* ordered W<sub>0.5</sub>Mo<sub>2.5</sub>Al in No. 115, Ti<sub>W</sub> defect, 1 of 4 replaced: r²SCAN substitution energy -0.66 eV
* Mg3Cd3Zn2Se8 in P-4, neutral Mg vacancy (site 2 of 2), 32-atom cell: HSE06 (remark: doubtful: a hybrid seldom loses a moment, so this one has probably kept a false state from its start) calculated largest gap near E<sub>F</sub> 2.170 eV, calculated occupied-unoccupied gap 0.000 eV, total magnetic moment per cell 0.000 μ_B, largest single-site spin moment (m<sub>max</sub>) 0.000 μ_B
* ordered Mg<sub>0.25</sub>Cd<sub>0.5</sub>Zn<sub>0.25</sub>S in No. 111: HSE03 calculated band-gap energy 2.63 eV
* Si, Br<sub>Si</sub> defect, 1 of 54 replaced: LDA (remark: doubtful: it includes the strain energy of another functional's geometry) substitution energy 1.71 eV
* CaY3Bi4 in P2/c, (110) surface, 11.2 Å film: HSE06 calculated band-gap energy 0.00 eV
* InPd<sub>3</sub>Sn<sub>2</sub> in No. 12: PBEsol electronic DOS in a window of about ±0.4 eV centered on the Fermi energy 0.441 states/eV per atom
* Ga2AlAs2Sb in Imm2: BEEF-vdW volume per atom 26.1 Å^3/atom
* AgCa<sub>2</sub>GaN in No. 11: HSE12s electronic DOS in a window of about ±0.2 eV centered on the Fermi energy 0.261 states/eV per atom
* Co<sub>2</sub>La<sub>5</sub>Te in No. 69, Ni<sub>Co</sub> defect, 1 of 8 replaced: MACE-MPA-0 (machine-learned potential) substitution energy -0.41 eV
* beta-Li<sub>3</sub>O<sub>4</sub>Ta: HSE06 (remark: doubtful: it includes the strain energy of another functional's geometry) E<sub>f</sub> -2.61 eV atom⁻¹
* Pt<sub>2</sub>Si<sub>4</sub>TiW in No. 123, Ta<sub>Ti</sub> defect, 1 of 4 replaced: r²SCAN substitution energy 0.81 eV
* Al<sub>5</sub>AuIrLa in No. 44: PET-OMAD-S (machine-learned potential) bulk elastic modulus 97 GPa